{"compound": "monoclinic Ga2AlAsSe2S", "space_group": "Cm", "method": "PET-OMAD-S (machine-learned potential)", "isotropic aggregate VS [km s⁻¹]": 2.290, "θD from elastic constants [K]": 263.4}
{"compound": "monoclinic ordered In0.5Al0.25Ga0.25P0.5Sb0.5", "space_group": "Cm", "method": "HSE06 hybrid DFT", "remark": "doubtful: it includes the strain energy of another functional's geometry", "formation energy referenced to the Cm phases of InAlPSb and InGaPSb [meV atom⁻¹]": -6.196}
{"compound": "Al2PSb", "space_group": "R3m", "system": "+0.75% uniaxial strain along [0001]", "method": "DFT (PBEsol)", "strain-induced change in total energy [meV atom⁻¹]": 0.498, "uniaxial stress σ (positive in tension) [GPa]": 0.868}
{"compound": "tetragonal Hg3WN4", "space_group": "I-42m", "method": "HSE06 hybrid DFT", "remark": "doubtful: it includes the strain energy of another functional's geometry", "formation enthalpy [eV atom⁻¹]": 0.60}
{"compound": "orthorhombic ordered In0.25Ga0.75P0.25Sb0.75", "space_group": "Amm2", "method": "r²SCAN+D4", "average volume per atom [A^3/atom]": 27.8}
{"compound": "monoclinic In4Al3P6Sb", "space_group": "Cm", "method": "HSE06 hybrid DFT", "computed direct band gap [eV]": 1.796}
{"compound": "Hg2MnZnS2Se2", "space_group": "P1", "system": "+3% biaxial strain in the (001) plane", "method": "HSE06 hybrid DFT", "net spin moment [μB per atom]": 0.00}
{"compound": "monoclinic ordered KAuSe0.25S0.75", "space_group": "Pm", "method": "r2SCAN meta-GGA", "formation enthalpy [eV atom⁻¹]": -0.87}
{"compound": "trigonal ordered Ta0.5Nb0.5Mo2", "space_group": "P-3m1", "method": "rSCAN", "remark": "doubtful: it includes the strain energy of another functional's geometry", "formation enthalpy [eV atom⁻¹]": -0.10}
{"compound": "monoclinic ScSbO3", "space_group": "C2/m", "method": "SevenNet-0+D3(BJ) (machine-learned potential)", "remark": "without LO-TO splitting", "highest phonon wavenumber at q = 0 (without LO–TO splitting) [1/cm]": 557}
{"compound": "monoclinic Sc3AsS2Se4", "space_group": "Cm", "method": "BEEF-vdW", "average volume per atom [A^3/atom]": 24.7}
{"compound": "rhombohedral Ca3Al2Te6", "space_group": "R3", "system": "-1% biaxial strain in the (0001) plane", "method": "DFT (PBEsol)", "a [Å]": 8.502, "unit-cell parameter c [Å]": 19.00, "crystallographic density Dx [g/cc]": 3.937, "nearest-neighbor distance averaged over all atoms [Å]": 2.726, "shortest Al–neighbor distance in the first coordination shell [Å]": 2.571, "d_max from Al to its first coordination shell [Å]": 2.707}
{"compound": "monoclinic Sc6SbAs2Se3", "space_group": "C2/m", "method": "r²SCAN+SOC", "density of states within about 0.4 eV of the Fermi energy [states/eV per atom]": 0.439}
{"compound": "NbTa2W3", "space_group": "P2/m", "method": "HSE06 hybrid DFT", "computed electronic band gap [eV]": 0.00}
{"compound": "ecandrewsite (ZnTiO3)", "system": "-1.2% biaxial strain in the (0001) plane", "method": "SG4", "computed direct band gap [eV]": 3.054, "measured": "unstrained ZnTiO3 (R-3): band gap 3.06 eV"}
{"compound": "monoclinic Mg3Pd6Ag2Au", "space_group": "C2/m", "system": "-0.8% biaxial strain in the (001) plane", "method": "SevenNet-l3i5 (machine-learned potential)", "average volume per atom [A^3/atom]": 16.1}
{"compound": "orthorhombic Sc2NiAs", "space_group": "Amm2", "method": "SCAN+rVV10", "density of states within about 0.2 eV of the Fermi energy [states/eV per atom]": 0.518, "mean Fermi speed [10⁵ m/s]": 3.106}
{"compound": "rhombohedral ordered In0.25Ga0.5Al0.25Sb", "space_group": "R3m", "method": "PET-MAD-S 1.6 (machine-learned potential)", "remark": "without LO-TO splitting", "highest phonon wavenumber at q = 0 (without LO–TO splitting) [1/cm]": 317}
{"compound": "orthorhombic CoMo3", "space_group": "Immm", "system": "+0.5% uniaxial strain along [001]", "method": "DFT-LDA", "net spin moment [μB per atom]": 0.27}
{"compound": "orthorhombic Zr4PtCu", "space_group": "Cmmm", "method": "DFT (PBEsol)", "formation enthalpy [eV atom⁻¹]": -0.43}
{"compound": "monoclinic ordered BeTe0.75S0.25", "space_group": "Pm", "method": "rVV10", "formation enthalpy [eV atom⁻¹]": -0.38}
{"compound": "rhombohedral BaIr", "space_group": "R-3m", "system": "at 8 GPa", "method": "r2SCAN meta-GGA", "crystallographic density Dx [g/cc]": 10.81, "nearest-neighbor distance averaged over all atoms [Å]": 2.853, "shortest Ir–neighbor distance in the first coordination shell [Å]": 2.558, "d_max from Ir to its first coordination shell [Å]": 2.558, "volumetric strain [%]": -31.00}
{"compound": "orthorhombic CaLaCu", "space_group": "Cmcm", "method": "DFT (PBEsol)", "average volume per atom [A^3/atom]": 29.2}
{"compound": "tetragonal V3MoRu2", "space_group": "P4/mmm", "method": "DFT-LDA", "average volume per atom [A^3/atom]": 13.2}